Calculated properties

Calculations on hexagonal MoB₂ (P6₃/mmc) (uniaxial strain ε = +0.75% along [11̄00]) with PET-MAD-S 1.6 (machine-learned potential) yield a strain-induced change in total energy of 0.759 meV/atom and a uniaxial stress σ (positive in tension) of 3.466 GPa.
Calculations on tetragonal InGaPAs (P4̄m2) ((110) biaxial strain, ε = -1.2%) with PET-OMat-S (machine-learned potential) yield a strain-induced change in total energy of 2.149 meV/atom and a half-trace of the in-plane stress tensor (compression negative) of -1.144 GPa.